crystal	space group	theory	remark	result
BiSb3Se6	P2_1/m	r2SCAN+rVV10	-	elastic shear modulus 9.7 GPa; modulus of elasticity 26.3 GPa; negative ratio of transverse to axial strain 0.36; density ρ 6.13 g/cm³; hydrostatic bulk modulus 27.8 GPa; A_U 7.5
La2Ni5Si4	Fmmm	r2SCAN	-	absorption cross section per particle volume (C_abs/V) for a small sphere immersed in water, 400 to 700 nm 18 μm²/μm³; absorption cross section per particle volume (C_abs/V) for a small sphere immersed in water, 700 to 1350 nm 8.7 μm²/μm³
AgNb2PS10	C2/c	r2SCAN+rVV10	-	C44 17.7 GPa; C55 6.7 GPa; C66 12.4 GPa; C15 1.5 GPa; C25 -2.4 GPa; C35 -11.9 GPa
K4AuI3	Cmmm	r2SCAN+rVV10	-	calculated energy gap 3.46 eV
Co2ScSbO6	R3	r2SCAN+U	-	CBM effective mass 0.54 m₀
Cs2CeAsS3Cl2	Pnma	r2SCAN+rVV10	-	hull distance 9 meV/atom; cohesive energy E_c 4.08 eV/atom; density ρ 3.96 g/cm³
Zr2NiP	P2_1/m	r2SCAN	-	interband contribution to ε_2 at 0.5 eV 66; interband contribution to ε_2 at 0.75 eV 45; interband contribution to ε_2 at 1 eV 28; interband contribution to ε_2 at 1.25 eV 20; interband contribution to ε_2 at 1.5 eV 18; interband contribution to ε_2 at 2 eV 15
LiNbO3-type ZnGeO3	-	r2SCAN	-	electron effective mass for density of states calculations 0.26 m₀; electron effective density of states (Nc) at 300 K 3.3e+18 per cm³; energy separation between the two lowest conduction bands 3.68 eV; effective mass of a hole (m*_h) 3.0 m₀; DOS effective mass m*_DOS (holes) 6.2 m₀; VB effective density of states at 300 K 3.9e+20 per cm³
Ba2AlSn2F11	P3_2	r2SCAN	-	mean atoms-in-molecules (AIM) basin volume for Ba 25.1 Å3; mean atoms-in-molecules (AIM) basin volume for Al 3.0 Å3; mean atoms-in-molecules (AIM) basin volume for Sn 21.6 Å3; mean atoms-in-molecules (AIM) basin volume for F 14.6 Å3
CsC3N3Se3	C2/c	r2SCAN+rVV10	-	mean net atomic charge of Cs from Bader analysis 0.91 e; mean net atomic charge of C from Bader analysis 0.74 e; mean net atomic charge of N from Bader analysis -1.31 e; mean net atomic charge of Se from Bader analysis 0.26 e
MnSn2Te3	Pnma	r2SCAN+rVV10	-	hull distance 82 meV/atom; cohesive energy E_c 3.28 eV/atom; density ρ 5.84 g/cm³; formation energy with SOC -0.285 eV/atom
Pd7Ga	Fm-3m	r2SCAN	metallic, and in good metals electrons carry most of the heat	electronic part of the thermal conductivity at 300 K derived from the electrical resistivity via the W–F law 32 W/m-K; K/μ 4.03; v_l 4.61 km/s; shear-wave speed c_s 1.99 km/s; v_m 2.25 km/s; Debye temperature T_D 273 K; κ_ph,min 0.79 W/m-K